DFT (r2SCAN) run on La5Rh2Au [Fmmm], Ru substituting for Rh, 1 in 8 finished: substitutional energy = 0.80 eV